Formula	System	Theory	Remark	Transition level above valence band of monoclinic HfO2 (+1/-1) [eV]
V_O + H near the interface of m-HfO$_2$(001) on amorphous SiO$_2$	0.6 Å into the amorphous SiO2 from interface 1	HISS	one site in one model; its rebonding leaves an atom further out short of a bond; the same calculation in HSE06 missed its lab check	5.54